rev-vdW-DF2 predicts that the bond scission of adsorbed CH2CCH that gives CHCCH* and H* on copper (111) has a C-H distance in the transition state (breaking bond) of 1.75 Å, a magnitude of the transition state's imaginary frequency (rigid slab) of 1067 cm-1, a net Bader charge on the adsorbate in the transition state of -0.64 e and a zero-point correction to the forward barrier of -0.16 eV.
one-shot HSE06 on r2SCAN+rVV10 orbitals and geometries gives a free-standing (001) film of 6 cation layers cut from polar orthorhombic (Pca21) ZrO2 (polar axis c, 1×2 cell, with 1 × (F⁻ added on the positive face and O replaced by F on the negative face) per 53 Å² cell) (remark: not checked against measurements) an energy of the crystal that it was cut from relative to the bulk monoclinic (P21/c) phase of 62.4 meV per cation.
DFT (PBEsol) predicts that P on the Si site at the (110) twin boundary in MnP-type NiSi (solute coverage of one atom per 0.68 nm²) (remark: not checked against measurements; the fracture surfaces are metastable) has a Rice-Wang change in the work of separation per solute atom (negative if embrittling) (solute at its most stable site on either fracture surface) of -0.62 eV.
DFT-LDA predicts that a parallel bilayer of boron phosphide on WS2 in AbA Ca stacking (sites lettered from the bottom, anions in capitals, strained to a common lattice) (remark: not checked against measurements) has an energy relative to AbA Bc stacking of 45.31 meV per unit cell, an interlayer spacing between the facing atomic planes of 3.535 Å, an electrostatic potential step (vacuum above minus below) of 171.3 mV and an interlayer breathing mode of rigid layers of 46.0 cm-1.
DFT-LDA gives non-polar orthorhombic (Pbcn) HfO2 with Ce on 6.25% of the cation sites, with the dopants filling adjacent cation planes in turn, normal to the polar phase's b axis (Hf30Ce2O64 periodic cell, no epitaxial constraint, relaxed lattice) (remark: not checked against measurements) a calculated band gap (counting any defect levels) of 2.31 eV.
DD-PBE0 + transition-state theory with r2SCAN prefactors predicts that interstitial H in amorphous In-Ga-Zn oxide (In:Ga:Zn = 1:3:6) (154-atom sample no. 3) (remark: a learned potential made the glass; the activation energy is too high, to judge by measurements) has an activation energy of the defect's diffusivity (charge +1, 100 to 400 °C) of 1.18 eV and a log10 of the diffusivity's Arrhenius prefactor in cm²/s (charge +1, 100 to 400 °C) of -1.9.
r2SCAN meta-GGA gives the (110) surface of magnesia [Fm-3m] (Mg site 0.10 Å under the highest surface atom, stepped slab, 16.3 Å thick, 4.20 × 5.93 Å² cell) a Bader charge of 1.67 e and a shortest Mg-O distance of 1.973 Å.
LDA on r2SCAN+rVV10 geometries gives a free-standing (010) slab of polar orthorhombic (Pca21) Hf0.5Zr0.5O2 with 4 cation layers (both faces modified, each with 2 × (2 F replacing one O) per 27 Å² cell, Hf and Zr occupying alternate planes, polar along c) (remark: not checked against measurements; it may have no barrier to the lower form; only metastable) a surface energy (mean of both faces, relative to the crystal and free HF and H2O at 0 K) of -0.96 J/m², an energy relative to the bulk monoclinic (P21/c) phase and free HF and H2O at 0 K of -354.7 meV per cation, an energy change from the bare film (per O replaced by 2 F, taking up HF and giving off H2O, negative if favorable) of -2.459 eV and a magnitude of the difference between its faces' vacuum levels of 1.93 eV.